Calculated properties

[HSE06 hybrid DFT] an adatom of Bi on free-standing monolayer 2H-WSe2 (remark: lacks dispersion, which matters here; not checked against measurements): energy of formation when neutral, from solid bismuth = 2.24 eV
[rev-vdW-DF2] Fe on W's site beside a vacancy of S in free-standing monolayer 2H-WS2 (remark: not checked against measurements): formation energy when neutral (from bcc Fe, bcc W and α-S) = 4.41 eV
[r²SCAN+rVV10] Y_S in free-standing monolayer 2H-MoS2 (remark: not checked against measurements): formation energy when neutral (from hcp Y and α-S) = 1.23 eV
[rev-vdW-DF2] O on Se's site beside a vacancy of Se across the layer in free-standing monolayer 2H-MoSe2 (remark: not checked against measurements): neutral defect formation energy referenced to O2 gas and solid Se = 0.78 eV
[r²SCAN+rVV10] Ni_Te in free-standing monolayer 2H-MoTe2 (remark: a lower bound, as the guest's own compounds aren't counted; not checked against measurements): formation energy of the neutral defect under Mo-rich conditions, with μ_Ni referenced to fcc Ni = 2.70 eV, formation energy of the neutral defect under Te-rich conditions, with μ_Ni referenced to fcc Ni = 3.04 eV
[r²SCAN+rVV10] Te on Se's site in free-standing monolayer 1T-PtSe2 (remark: not checked against measurements): neutral formation energy referenced to solid Te and solid Se = 0.18 eV